Simulation summary

| Compound | Symmetry | Case | Theory | Remark | Result |
|---|---|---|---|---|---|
| cubic Sc2O3 | Ia-3 | interstitial Mo | DD-RSH-CAM | a lower state may be missing; less sure for a partly filled d or f shell; the host's gap may be too wide; this method missed its lab check | transition level above valence band (+5/+4) 1.90 eV; transition level below conduction band (+5/+4) 5.38 eV; transition level above valence band (+4/+3) 2.30 eV; transition level below conduction band (+4/+3) 4.98 eV; transition level above valence band (+1/0) 5.32 eV; transition level below conduction band (+1/0) 1.96 eV |
| gaseous RhH | - | name: rhodium monohydride | binary-encounter-Bethe (BEB) theory on G0W0 levels//ωB97X-D3(BJ) | not checked against measurements | peak total electron-impact ionization cross section 7.79 Å²; electron energy at the peak of the ionization cross section 69 eV |
| Te on the Se sublattice in 2D Janus WSSe (2H, free-standing monolayer) | - | - | HSE | not checked against measurements | formation energy when neutral (from solid Te and solid Se) 0.96 eV |
| a-InGaO (In:Ga = 2:1) | - | O atom (bonded to 2 In and 1 Ga; 3.35 Å from the defect) at two interstitial H from a split H2 (charge 0; as one H on metal and a hydroxyl; the metals nearest to either H are In at 1.8 Å, Ga at 2.6 Å, In at 2.7 Å, In at 2.7 Å and In at 2.8 Å) | r²SCAN | such values missed their lab check; a learned potential made the glass | quadrupole coupling C_Q of ¹⁷O 3.48 MHz; field-gradient asymmetry η 0.30 |